- monoclinic hafnia, S–Zr complex (S_O–Zr_Hf), minimum-energy configuration at every charge state: HSE06 (remark: its two charges lie on unlike sites or axes; not checked against measurements) ε(0/1−) − Ev 5.29 eV, pressure coefficient of the (0/-1) transition level relative to the valence band maximum 15 meV/GPa, ∂(E_CBM − ε(0/-1))/∂P -15 meV/GPa